Computed values

Calculations on a neutral Al monovacancy (V_Al) in TiCoAl (I4mm) (27-atom cell, from the pure elements) with HSE06 (remark: doubtful: it includes the strain energy of another functional's geometry) yield an E_f of 2.90 eV.